* MgTi4O8 (R-3m), biaxially strained by +1.6% in the (0001) plane: optB88-vdW N(E) within ~0.4 eV of EF 0.339 states/eV per atom
* CoNiSi4 (C2/m), (001)-plane biaxial strain: +3%, cell clamped out of plane: DFT (LDA) (remark: doubtful: the average over energy may be far from the value at the Fermi level itself, and can even change the other way) N(E) within ~0.4 eV of EF 0.212 states/eV per atom
* BiAsPI (P3m1), at 0.5 GPa: DFT-PBEsol N(E) within ~0.4 eV of EF 0.369 states/eV per atom
* ZrTi3Se8 (P-4m2): DFT-PBEsol N(E) within ~0.4 eV of EF 0.427 states/eV per atom